Calculations on the etch step F2(g) → F (on a further Si) + F (on the site's neighbour Si and the site's own Si), with the surface's Si-Si (the named bond) parted (the first reaction of F2 near the Si-Si back bond of (*Si)2(*SiF)SiF; biaxially strained by -2%) on Si(100)-(2×1):F with one F per dimer atom (1.14 nm² cell) with r2SCAN+rVV10 (remark: not checked against measurements) yield a reactant adsorption energy (negative if bound) of -0.22 eV and a ΔE$_{rxn}$ from isolated reactants to product of -5.77 eV.
Calculations on the etch step (*N)Si(OH)3 + H2O(g) → *NH + Si(OH)4(g) (H2O breaking the last Si-N back bond, with a neighbouring group of the surface as the proton's relay; once the site has reacted with 2 H2O) on β-Si$_3$N$_4$(0001) slab capped with 6.0 OH/nm² and 6.0 NH/nm² (1.50 nm² cell) with HSE06-D3(BJ)//r2SCAN+rVV10 with a CCSD(T) cluster correction (remark: not checked against measurements; the reference surface relaxed to a lower form; the surface is metastable, as it has a lower form) yield a reactant adsorption energy (negative if bound) of -0.59 eV, a reaction energy ΔE$_r$ (free reactants → free products) of 0.33 eV and a ΔE (separated reactants → adsorbed products) of -0.70 eV.
With r2SCAN+rVV10, we obtain for the reaction O-Si(SiCl3)Cl(OH)* + H2O → O-Si(SiCl3)(OH)2* + HCl (co-reactant's ligand exchange; following O-H* + Si2Cl6 → O-Si(SiCl3)Cl2* + HCl and then O-Si(SiCl3)Cl2* + H2O → O-Si(SiCl3)Cl(OH)* + HCl; the grafted Si is bonded to one O of the surface; SiCl3 = trichlorosilyl) on α-cristobalite SiO$_2$(101) with a single-silanol surface concentration of 4.9 × 10¹⁴ cm⁻² (1.63 nm² cell) (remark: not checked against measurements) a reactant adsorption energy (negative if bound) of -0.78 eV, a reaction energy after byproduct desorption, relative to the separated reactants of -0.10 eV, a reaction energy ΔE at the best site sampled, with reactants and products at infinite separation of -0.16 eV, an energy of the adsorbed products relative to the separated reactants, prior to desorption of -0.49 eV and a gaseous product desorption energy of 0.39 eV.
With RPBE//r2SCAN+rVV10, we obtain for the reaction O-H* + InI3 → O-InI2* + HI (first ligand exchange) on hydroxylated bixbyite In2O3(111), with 3.4 bridging OH per nm² (1.78 nm² cell) (remark: not checked against measurements) an adsorption energy before reaction (negative if bound) of -0.74 eV, a net reaction energy including product desorption, from separated reactants to separated products of 0.78 eV and an overall reaction energy at the best site found, separated reactants to separated products of 0.41 eV.
With rev-vdW-DF2//r2SCAN+rVV10, we obtain for the etch step (*C)3CH + CH3(g) → (*C)3C• + CH4(g) (CH3• taking H) on diamond(111) fully capped with H (one H per top C, 1.0 ML) (0.88 nm² cell) (remark: not checked against measurements) a reactant adsorption energy (negative if bound) of -0.13 eV, a reaction energy ΔE$_r$ (free reactants → free products) of -0.33 eV, a ΔE (separated reactants → adsorbed products) of -0.48 eV and a desorption energy of the gas-phase product of 0.14 eV.
With RPBE//r2SCAN+rVV10, we obtain for the reaction O-H* + AlBr3 → O-AlBr2* + HBr (first ligand exchange) on hydroxylated monoclinic HfO2(-111), with 2.3 terminal OH and 2.3 bridging OH per nm² (1.31 nm² cell) (remark: not checked against measurements; other bonds change too; that state lies past the path's highest saddle) a reactant adsorption energy (negative if bound) of -1.45 eV.
With rev-vdW-DF2//r2SCAN+rVV10, we obtain for the etch step (*Ge)GeBr3 + Br2(g) → *GeBr + GeBr4(g) (Br2 breaking the last Ge-Ge back bond; once the site has reacted with 2 HBr) on H-terminated Ge(111) with one H per top-layer Ge atom (1.25 nm² cell) (remark: not checked against measurements) an adsorption energy before reaction (negative if bound) of -0.49 eV and a reaction energy ΔE = E(separated products) − E(separated reactants) of -1.59 eV.
Calculations on the ligand transfer F* + SiI(CH3)3 → I* + SiF(CH3)3, which hands I to a top Zn atom (originally bonded to 4 F and 1 O) on fluorinated (10$\bar{1}$0) facet of wurtzite-phase ZnO carrying 11.9 F per square nanometre (1.34 nm² cell) with ωB97M-V//r2SCAN+rVV10 (remark: not checked against measurements; the surface is metastable, as it has a lower form) yield an adsorption energy before reaction (negative if bound) of -0.77 eV, a reaction energy ΔE = E(separated products) − E(separated reactants) of -1.30 eV, a ΔE$_{rxn}$ (separated reactants → adsorbed products, before desorption) of -1.90 eV and an E$_{des}$ of the gaseous product of 0.59 eV.
With RPBE//r2SCAN+rVV10, we obtain for the reaction AsH3(g) → AsH2* + H* (dissociative adsorption; AsH2 goes to the Ga atom and H to the As atom) at two bonded surface atoms (bare Ga and bare As) on clean (110) surface of GaAs strained in-plane by +1.5% (1.39 nm² cell) (remark: not checked against measurements) an adsorption energy before reaction (negative if bound) of -0.05 eV and an energy of reaction, from isolated reactants to product of -0.15 eV.
Calculations on the reaction O-H* + Ga2Cl6 → O-Ga2Cl5* + HCl (first ligand exchange) on OH-terminated α-Al$_2$O$_3$(0001) with a bridging-OH coverage of 15.3 per nm² (1.37 nm² cell) with RPBE//r2SCAN+rVV10 (remark: not checked against measurements; a bond of the adsorbed molecule has already changed) yield an adsorption energy before reaction (negative if bound) of -0.47 eV.
Calculations on the ligand transfer F* + SiF3Cl → Cl* + SiF4, which hands Cl to a top Ga atom (originally bonded to 3 F and 2 O) on fluorinated β-phase Ga$_2$O$_3$(010) with 11.6 F per square nanometre (1.37 nm² cell) with rev-vdW-DF2//r2SCAN+rVV10 (remark: not checked against measurements; the surface is metastable, as it has a lower form) yield an adsorption energy before reaction (negative if bound) of -0.57 eV and a ΔE$_{rxn}$ (separated reactants → adsorbed products, before desorption) of -0.34 eV.
With ωB97M-V//r2SCAN+rVV10, we obtain for the ligand transfer F* + AlCl(CH3)2 → CH3* + AlFCl(CH3), which hands CH3 to a top Al atom (originally bonded to 5 F) on α-AlF$_3$(11$\bar{2}$0) (1.39 nm² cell) (remark: not checked against measurements) an adsorption energy before reaction (negative if bound) of -2.29 eV, a reaction energy ΔE = E(separated products) − E(separated reactants) of -0.17 eV, a ΔE$_{rxn}$ (separated reactants → adsorbed products, before desorption) of -2.55 eV and an E$_{des}$ of the gaseous product of 2.37 eV.
With HSE06-D3(BJ)//r2SCAN+rVV10, we obtain for the ligand transfer O* + CCl4 → O-CCl3* + Cl*, which hands Cl to a top Sc atom (originally bonded to 5 O) on clean bixbyite Sc$_2$O$_3$(111) (1.67 nm² cell) (remark: not checked against measurements) an adsorption energy before reaction (negative if bound) of -1.00 eV.
Calculations on the etch step CHF3(g) → CHF2 (on 1 La and 1 O) + F (on 3 La), with the surface's La-O formed (CHF3 breaking its C-F bond) on clean hexagonal La$_2$O$_3$(0001) (1.20 nm² cell) with r2SCAN+rVV10 (remark: not checked against measurements) yield a reactant adsorption energy (negative if bound) of -0.39 eV and a ΔE$_{rxn}$ from isolated reactants to product of -2.04 eV.
With r2SCAN+rVV10, we obtain for the etch step (*Ge)GeCl3 + HCl(g) → *GeH + GeCl4(g) (HCl breaking the last Ge-Ge back bond; once the site has reacted with 2 Cl2) on Si0.5Ge0.5(100)-(2×1), with one Cl on each dimer atom (at the Ge that starts bonded to Cl at 2.17, Cl at 2.17, Cl at 2.18 and Ge at 2.57 Å, whose 2.57 Å bond breaks, 1.22 nm² cell) (remark: not checked against measurements; includes the strain of a crowded layer; one random arrangement of the alloy) a reactant adsorption energy (negative if bound) of -0.21 eV.
Calculations on the reaction C2H2(g) → C2H2* (addition to dangling bonds; one C atom bonds to the bare site) at a bare Si atom on otherwise H-covered 3C-SiC(001)-2×1 (a neighbouring Si bears H, 1.52 nm² cell) with rev-vdW-DF2//r2SCAN+rVV10 (remark: not checked against measurements) yield an adsorption energy before reaction (negative if bound) of -0.17 eV and an energy of reaction, from isolated reactants to product of -0.92 eV.
With HSE06-D3(BJ)//r2SCAN+rVV10, we obtain for the ligand transfer F* + Si(CH3)4 → CH3* + SiF(CH3)3, which hands CH3 to the added Zr atom (originally bonded to 6 F) on β-ZrF$_4$(100) with one added ZrF$_4$ unit (1.54 nm² cell) (remark: not checked against measurements) an adsorption energy before reaction (negative if bound) of -0.45 eV, a reaction energy ΔE = E(separated products) − E(separated reactants) of 0.74 eV, a ΔE$_{rxn}$ (separated reactants → adsorbed products, before desorption) of -0.15 eV and an E$_{des}$ of the gaseous product of 0.89 eV.